Relaxed structures from a DFT study of an ordered monolayer of the amine C18H39N (R-NH2 → RNH2*, R = octadecyl) on bare Ta(110)

They can include metastable forms, forms that only their symmetry keeps from distorting, and reference structures, such as a clean host or a free molecule. Many lattices were held, and may come from another functional. Learned potentials proposed many of the starting structures, and made any amorphous part.

A slab (36 C, 78 H, 2 N and 28 Ta atoms), relaxed in rev-vdW-DF2 with the first 14 atoms held:
144
Lattice="0 8.0679 0 -6.6556 2.6893 0 0 0 54" pbc="T T F"
Ta -1.902 1.345 1
Ta -5.705 4.034 1
Ta -2.852 4.034 1
Ta 0 4.034 1
Ta -3.803 6.723 1
Ta -0.951 6.723 1
Ta -4.754 9.412 1
Ta 0 0 3.329
Ta -3.803 2.689 3.329
Ta -0.951 2.689 3.329
Ta -4.754 5.379 3.329
Ta -1.902 5.379 3.329
Ta -5.705 8.068 3.329
Ta -2.852 8.068 3.329
Ta -1.909 1.35 5.649
Ta -4.746 9.421 5.644
Ta -5.709 4.04 5.656
Ta -2.857 4.037 5.692
Ta 0 4.034 5.654
Ta -3.8 6.72 5.652
Ta -0.966 6.717 5.653
Ta -0.975 2.691 7.867
Ta -4.731 5.382 7.893
Ta -5.644 8.1 7.855
Ta -2.851 8.061 7.903
Ta -0.04 8.061 7.863
Ta -3.834 2.697 8.13
Ta -1.924 5.367 8.114
H -0.337 5.222 10.235
H -3.043 2.072 10.546
N -3.801 2.77 10.453
N -1.352 5.222 10.454
H -3.392 3.694 10.635
H -6.638 3.605 10.791
H -1.505 4.289 10.862
H -1.414 7.24 10.967
H -3.744 6.447 11.128
H -5.389 9.655 11.135
H -5.322 4.631 11.316
C -4.874 2.513 11.447
C -1.625 6.275 11.464
C -5.847 3.688 11.561
C -3.056 6.267 11.978
H -0.924 6.163 12.318
H -1.669 2.062 12.422
H -4.41 2.327 12.436
H -3.302 5.274 12.406
H -2.952 8.319 12.632
H -0.347 3.197 12.747
H -5.358 7.704 12.806
C -6.454 3.804 12.958
C -0.81 2.252 13.096
C -3.241 7.337 13.055
H -0.283 0.162 13.245
C -4.656 7.44 13.622
H -5.638 3.959 13.693
H -2.534 7.145 13.887
H -4.977 6.451 14.002
H -3.211 3.35 14.067
H -1.897 4.502 14.345
H -4.372 9.447 14.378
C -1.308 2.426 14.531
H -0.194 6.237 14.476
C -2.329 3.549 14.708
C -4.752 8.474 14.745
H -1.748 1.472 14.883
H -0.439 2.62 15.191
C -6.159 8.672 15.305
H -4.072 8.178 15.568
H -4.702 4.626 15.724
H -6.528 7.72 15.73
H -5.865 2.652 15.933
H -3.392 5.787 15.975
H -1.674 7.528 16.108
C -2.787 3.717 16.157
C -3.812 4.834 16.351
C -6.231 9.769 16.367
H -3.212 2.761 16.521
H -1.903 3.919 16.795
C -0.977 7.293 16.937
H -5.534 9.523 17.194
H -6.17 5.91 17.376
H -1.339 6.347 17.384
H -0.697 1.287 17.527
H -4.862 7.076 17.62
H -3.152 8.831 17.741
C -4.251 5.009 17.804
C -5.278 6.123 17.999
C -1.045 8.406 17.981
H -4.668 4.054 18.179
H -3.361 5.219 18.431
C -2.443 8.608 18.564
H -0.336 8.181 18.802
H -0.975 4.518 19.02
H -2.791 7.66 19.018
H -2.18 2.607 19.145
H -6.323 8.372 19.264
H -4.627 2.06 19.381
C -5.714 6.304 19.453
C -2.515 1.656 19.604
C -0.085 4.73 19.644
H -6.131 5.351 19.833
H -4.822 6.517 20.077
C -3.91 1.846 20.198
H -1.797 1.442 20.421
H -2.438 5.82 20.668
H -4.245 8.963 20.657
H -3.658 3.915 20.772
H -1.126 6.982 20.904
H -6.098 3.358 21.043
C -0.522 4.914 21.097
C -3.98 2.963 21.237
C -1.545 6.032 21.289
H -0.941 3.962 21.477
H -6.286 7.814 21.72
C -5.369 3.144 21.849
H -3.25 2.756 22.045
H -3.897 7.125 22.323
H -5.693 10.26 22.31
H -5.134 5.216 22.414
H -2.585 8.288 22.547
C -1.977 6.22 22.742
H -0.905 1.898 22.761
C -5.426 4.261 22.891
C -3 7.339 22.937
H -2.397 5.27 23.124
H -1.085 6.43 23.366
C -0.14 1.734 23.547
H -4.669 4.067 23.677
H -6.58 6.514 24.028
H -5.365 8.437 24.002
H -0.421 0.79 24.053
H -4.05 9.612 24.225
C -3.421 7.53 24.394
C -0.195 2.888 24.548
H -2.346 3.228 24.46
C -4.448 8.647 24.577
H -3.831 6.579 24.78
H -2.524 7.746 25.004
C -1.56 3.051 25.213
H -6.076 5.422 25.322
H -4.738 8.768 25.633
H -1.84 2.147 25.778
H -1.572 3.902 25.912
